Simulation summary

Compound, Space group, Method, Result
orthorhombic Mg₁₄YLa, Amm2, r2SCAN, product of resistivity and electron mean free path along the least favourable axis 30.8 ×10⁻¹⁶ Ω m²
orthorhombic Ga₂PtMg, Cmcm, r2SCAN, product of resistivity and electron mean free path along the least favourable axis 19.2 ×10⁻¹⁶ Ω m²
tetragonal ordered Ta₀.₅Nb₀.₅Pt₇, P4/mmm, r2SCAN, product of resistivity and electron mean free path along the least favourable axis 15.1 ×10⁻¹⁶ Ω m²
tetragonal CrWNb₂, P4/mmm, r2SCAN, product of resistivity and electron mean free path along the least favourable axis 12.9 ×10⁻¹⁶ Ω m²
monoclinic Sn₂IrSr₂, C2/m, r2SCAN, product of resistivity and electron mean free path along the least favourable axis 56.5 ×10⁻¹⁶ Ω m²
La3NiAl3Sn2, P-62m, r2SCAN, product of resistivity and electron mean free path along the least favourable axis 27.7 ×10⁻¹⁶ Ω m²
tetragonal AlOs₂V₂, I4/mmm, r2SCAN, product of resistivity and electron mean free path along the least favourable axis 54.3 ×10⁻¹⁶ Ω m²
YIrGa4, Cmcm, r2SCAN, product of resistivity and electron mean free path along the least favourable axis 30.5 ×10⁻¹⁶ Ω m²
tetragonal ordered Mg₀.₈Zn₀.₂Cu, P4/mmm, r2SCAN, product of resistivity and electron mean free path along the least favourable axis 10.9 ×10⁻¹⁶ Ω m²
monoclinic In₃Cu₇La₂, P2/m, r2SCAN, product of resistivity and electron mean free path along the least favourable axis 18.4 ×10⁻¹⁶ Ω m²
CrPt5, P-62m, r2SCAN, product of resistivity and electron mean free path along the least favourable axis 11.6 ×10⁻¹⁶ Ω m²
trigonal RuCoLaO₆, P312, r2SCAN+U, product of resistivity and electron mean free path along the least favourable axis 48.0 ×10⁻¹⁶ Ω m²; degree of spin polarization of the current 100 %
Ru2GeP, P21/c, r2SCAN, product of resistivity and electron mean free path along the least favourable axis 57.8 ×10⁻¹⁶ Ω m²
monoclinic Au₃CaGe₂, C2/m, r2SCAN, product of resistivity and electron mean free path along the least favourable axis 25.3 ×10⁻¹⁶ Ω m²
orthorhombic FeV₂Ti, Immm, r2SCAN, product of resistivity and electron mean free path along the least favourable axis 15.3 ×10⁻¹⁶ Ω m²
Y3AlSe2, Immm, r2SCAN+rVV10, product of resistivity and electron mean free path along the least favourable axis 47.8 ×10⁻¹⁶ Ω m²
MgBi2, C2/m, r2SCAN+rVV10, product of resistivity and electron mean free path along the least favourable axis 42.4 ×10⁻¹⁶ Ω m²
monoclinic CoTi₂Ge₂, C2/m, r2SCAN, product of resistivity and electron mean free path along the least favourable axis 34.0 ×10⁻¹⁶ Ω m²
tetragonal Ag₅SF₄, I4/m, r2SCAN, product of resistivity and electron mean free path along the least favourable axis 73.8 ×10⁻¹⁶ Ω m²
tetragonal GaZnSrGe₂, I4̄m2, r2SCAN, product of resistivity and electron mean free path along the least favourable axis 40.8 ×10⁻¹⁶ Ω m²
ScGeTe3, P21/m, r2SCAN+rVV10, product of resistivity and electron mean free path along the least favourable axis 148 ×10⁻¹⁶ Ω m²
HfZr5Si4, P4/m, r2SCAN, product of resistivity and electron mean free path along the least favourable axis 17.3 ×10⁻¹⁶ Ω m²
Ti3BO, Cmcm, r2SCAN, product of resistivity and electron mean free path along the least favourable axis 18.0 ×10⁻¹⁶ Ω m²
tetragonal Sn₄Ag₃PdSr₂, P4̄m2, r2SCAN, product of resistivity and electron mean free path along the least favourable axis 29.8 ×10⁻¹⁶ Ω m²